Simulation summary

[DFT-r2SCAN] Zn7Ir3 (space group No. 2), substitutional Hg on the Zn site (Hg_Zn) (site 4 of 4), 1 in 21: density of states within about 0.4 eV of the Fermi level = 0.276 states/eV per atom
[DFT-PBEsol] Cu3AsS4 (space group No. 215), substitutional Se on the As site (Se_As), 1 in 4: density of states within about 0.4 eV of the Fermi level = 0.420 states/eV per atom
[DFT-PBEsol] Ni2Ge (space group No. 194): density of states within about 0.4 eV of the Fermi level = 0.566 states/eV per atom
[DFT-PBEsol] Zr2Si (space group No. 140), substitutional Li on the Si site (Li_Si), 1 in 8: density of states within about 0.4 eV of the Fermi level = 0.744 states/eV per atom
[DFT-PBEsol] ZnPd4Ca2Sb3 (space group No. 115), neutral Pd vacancy (V_Pd) (site 1 of 3), 30-atom cell: density of states within about 0.4 eV of the Fermi level = 0.456 states/eV per atom
[DFT-PBEsol] ZnNi2RhSc4 (space group No. 166), substitutional Cd on the Zn site (Cd_Zn), 1 in 4: density of states within about 0.4 eV of the Fermi level = 0.686 states/eV per atom
[PBEsol+D3(BJ)] SnSiC2 (space group R3m): density of states within about 0.4 eV of the Fermi level = 0.105 states/eV per atom
[DFT-PBEsol] Pd4Mo (space group No. 87), neutral Pd on the Mo site (Pd_Mo), 30-atom cell: density of states within about 0.4 eV of the Fermi level = 0.860 states/eV per atom
[DFT-HSE06] CuPdHf6 (space group No. 12), substitutional Cd on the Cu site (Cd_Cu), 1 in 4: density of states within about 0.4 eV of the Fermi level = 0.708 states/eV per atom
[EV93] InPt2ScSr (space group No. 119): density of states within about 0.4 eV of the Fermi level = 0.648 states/eV per atom
[AM05] Nb2Ru2CN (space group Imma): density of states within about 0.4 eV of the Fermi level = 0.706 states/eV per atom
[GAM] orthorhombic PtSi (space group Pnma), Pb substituting for Si, 25% Pb: density of states within about 0.4 eV of the Fermi level = 0.300 states/eV per atom